Simulation summary

Calculations on W₃Se₃S₂Te [Cm] with LC-ωPBE (remark: doubtful: it includes the strain energy of another functional's geometry) yield a ΔE_mix vs. Cm W₃S₅Te and Cm W₃Se₅Te of 8.155 meV atom⁻¹.

Calculations on W₃Se₄STe [P1] with vdW-DF3-opt2 (remark: doubtful: it includes the strain energy of another functional's geometry) yield a ΔE_mix vs. Cm W₃S₅Te and Cm W₃Se₅Te of 1.997 meV atom⁻¹.